Ni4Pd3Mn [Immm], in the unit cell of MnPd3Cu4 by BEEF-vdW → calculated band gap 0.00 eV
TaCu5 [P-62m], +1% uniaxial strain along [0001] by PBEsol → calculated band gap 0.00 eV